{"compound": "MgSe3Zn2", "space_group": "P31m", "method": "GW (G0W0@r2SCAN)", "computed energy band gap [eV]": 3.05}
{"compound": "CsZnP", "space_group": "P63/mmc", "method": "PBEsol", "wavenumber of the lowest-lying optical phonon at the Brillouin zone centre (negative if imaginary) [cm-1]": 41.96}
{"compound": "Br6CsMgSb", "space_group": "P312", "method": "PBEsol", "remark": "doubtful", "electron effective mass m* [m₀]": 0.98}
{"compound": "Ba4PPt", "space_group": "P2/m", "system": "-1% biaxial strain in the (010) plane", "method": "HSE06", "remark": "without LO-TO splitting", "highest-frequency Γ mode without LO–TO splitting [cm-1]": 209}
{"compound": "brownmillerite In2O5Sr2", "space_group": "Ima2", "method": "HSE06", "computed energy band gap [eV]": 2.32}
{"compound": "Ba2SrSc4O9", "space_group": "R-3m", "method": "HSE06", "computed energy band gap [eV]": 4.98}
{"compound": "AlCdSbSe", "space_group": "R3m", "system": "on the lattice of CdAlSbS", "method": "DD-RSH-CAM", "computed energy band gap [eV]": 1.64}
{"compound": "CuPS3", "space_group": "P4_2/mnm", "system": "at 4 GPa", "method": "PBEsol", "remark": "doubtful", "average high-frequency dielectric constant": 8.707, "direction-averaged n(0)": 2.951}